NaCdIn2 (Cmcm)
functional: DFT (r2SCAN)
plasma energy ħω_p: 4.67 eV
rms electron group velocity at EF: 9.61 ×10⁵ m/s
interconnect figure of merit ρλ: 22.6 ×10⁻¹⁶ Ω m²
smallest principal plasma frequency: 4.06 eV
maximum Drude plasma frequency: 5.20 eV
resistivity–mean free path product along the best axis: 18.7 ×10⁻¹⁶ Ω m²

Ca₂Y₂Pd₃ (R3̄m, rhombohedral)
functional: DFT (r2SCAN)
ħω_p (intraband, unscreened): 3.44 eV
minimum Drude plasma frequency over polarization directions: 2.90 eV
lowest bulk plasmon energy: 10.78 eV
negative of the ratio of the real to the imaginary part of the permittivity at 633 nm: 0.64
percentage of solar radiation absorbed by an opaque slab: 39 %
T_lum (film thickness 10 nm): 44 %

Y2WMoC3 (Cm)
functional: DFT (r2SCAN)
reflectance at a wavelength of 450 nm: 40 %
reflectance at a wavelength of 550 nm: 40 %
reflectance at a wavelength of 633 nm: 45 %
reflectance at a wavelength of 650 nm: 45 %

Sr₂HfNbO₆ (P4/mmm, tetragonal)
functional: hybrid DFT (HSE06)
calculated band gap: 0.0 eV

Na2IrF6 (P42/mnm)
functional: hybrid DFT (HSE06)
calculated minimum vertical gap between the valence and conduction bands: 2.10 eV

Mn₂Pd₅Ga (Pbam, orthorhombic)
functional: DFT (r2SCAN)
number of 4p electrons per gallium atom in filled states: 2.3
mean energy of the filled gallium 4p states measured from the Fermi level: -3.82 eV

Ba₂Ag₃Au₄In (P4̄m2, tetragonal)
functional: DFT (r2SCAN)
calculated band gap in the presence of spin-orbit coupling: 0.00 eV

Ba₃(BO₃)₂ (R3̄c, rhombohedral)
functional: GW (G0W0 from r2SCAN)
calculated band gap: 6.9 eV

CaGaSbO₅ (C2/c, monoclinic)
functional: r2SCAN with spin–orbit coupling
magnitude of the valence-band spin splitting: 0.00 meV
coefficient α of the SOC-induced valence-band spin splitting: 0.00 eV Å
spin-orbit-induced spin splitting in the conduction band: 0.00 meV
conduction-band spin-splitting coefficient α: 0.00 eV Å

BaErCuTe₂Se (Cmcm, orthorhombic)
functional: hybrid DFT (HSE06)
remark: 4f levels left out
calculated minimum vertical gap between the valence and conduction bands: 1.71 eV
calculated band gap in the presence of spin-orbit coupling: 1.09 eV
calculated spin-orbit-corrected direct band-gap energy: 1.58 eV

Rb₂Tl₂Te₂S (C2/m, monoclinic)
functional: r2SCAN+rVV10
mean energy of the filled tellurium 5s states measured from the Fermi level: -10.77 eV
number of 5p electrons per tellurium atom in filled states: 4.6
mean energy of the filled tellurium 5p states measured from the Fermi level: -2.00 eV
number of 3p electrons per sulfur atom in filled states: 4.9
mean energy of the filled sulfur 3p states measured from the Fermi level: -2.21 eV

Ca₂PdZn₃Al₄ (P4̄m2, tetragonal)
functional: DFT (r2SCAN)
ρ × λ (worst axis): 15.3 ×10⁻¹⁶ Ω m²